Computed values

Compound	Space group	System	Theory	Result
Ba4O5Pb	I4, tetragonal	+2% biaxial strain parallel to (001)	PBEsol	energy relative to the unstrained cell 6.541 meV/atom; mean in-plane stress, positive in tension 2.518 GPa
ClF2IK2	I4mm, tetragonal	-	SevenNet-0 (machine-learned potential)	volume 26 Å³ per atom
Au2IrMg3	P4/mmm, tetragonal	-	PET-OMAD-S (machine-learned potential)	volume 16 Å³ per atom
MgSe5Sn4	R-3m, rhombohedral	+0.5% biaxial strain parallel to (0001)	HSE06	theoretical band gap 0.0 eV